Ti2Sn2S7Te [Pm] by DFT (LDA) (remark: doubtful) => DOS near EF (about ±0.4 eV) 0.179 states/eV per atom